{"formula": "AlHF2(ads) on RuAl(110) with Al/Ru termination", "xc": "detailed balance with unit sticking on RPBE//rev-vdW-DF2", "remark": "the same calculation in rev-vdW-DF2 missed its lab check on binding energies", "lg(k_des/s⁻¹) at T = 200 °C": -4.7, "lg(k_des/s⁻¹) at T = 300 °C": -1.0, "lg(k_des/s⁻¹) at T = 400 °C": 1.6}
{"formula": "AlCl2F adsorbed on Al-terminated Ni2Al3(10-11)", "xc": "detailed balance with unit sticking on optB88-vdW//rev-vdW-DF2", "remark": "the same calculation in rev-vdW-DF2 missed its lab check on binding energies", "lg(k_des/s⁻¹) at T = 200 °C": -10.7, "lg(k_des/s⁻¹) at T = 300 °C": -6.0, "lg(k_des/s⁻¹) at T = 400 °C": -2.6}
{"formula": "Al(C2H5)Cl2 adsorbed on Al-terminated D023-ZrAl3(110)", "xc": "detailed balance with unit sticking on rev-vdW-DF2", "remark": "this method missed its lab check on binding energies", "lg(k_des/s⁻¹) at T = 200 °C": -3.1, "lg(k_des/s⁻¹) at T = 300 °C": 0.5, "lg(k_des/s⁻¹) at T = 400 °C": 3.0}
{"formula": "AlH2(hfac) adsorbed on Al/Cu-terminated η2-CuAl(001) (axes b < c < a)", "case": "hfac: hexafluoroacetylacetonate", "xc": "detailed balance with unit sticking on optB88-vdW//rev-vdW-DF2", "remark": "the same calculation in rev-vdW-DF2 missed its lab check on binding energies", "lg(k_des/s⁻¹) at T = 200 °C": -18.6, "lg(k_des/s⁻¹) at T = 300 °C": -11.9, "lg(k_des/s⁻¹) at T = 400 °C": -7.3}
{"formula": "Al(Me-amd)Cl2 adsorbed on Al/Cu-terminated θ-CuAl2(101)", "case": "Me-amd: N,N'-dimethylacetamidinate", "xc": "detailed balance with unit sticking on rev-vdW-DF2", "remark": "this method missed its lab check on binding energies; some starts fell apart, so it may be short-lived", "lg(k_des/s⁻¹) at T = 200 °C": 3.6, "lg(k_des/s⁻¹) at T = 300 °C": 6.3, "lg(k_des/s⁻¹) at T = 400 °C": 8.1}
{"formula": "Ni(acac)2 adsorbed on Al-terminated NiAl(100)", "case": "acac: acetylacetonate", "xc": "detailed balance with unit sticking on r²SCAN+rVV10//rev-vdW-DF2", "remark": "the same calculation in rev-vdW-DF2 missed its lab check on binding energies", "lg(k_des/s⁻¹) at T = 200 °C": -54.1, "lg(k_des/s⁻¹) at T = 300 °C": -40.9, "lg(k_des/s⁻¹) at T = 400 °C": -31.6}
{"formula": "MoBr4 on Si-terminated Mo5Si3(110)", "xc": "detailed balance with unit sticking on RPBE//rev-vdW-DF2", "remark": "the same calculation in rev-vdW-DF2 missed its lab check on binding energies; some starts fell apart, so it may be short-lived", "lg(k_des/s⁻¹) at T = 200 °C": 3.8, "lg(k_des/s⁻¹) at T = 300 °C": 6.2, "lg(k_des/s⁻¹) at T = 400 °C": 7.9}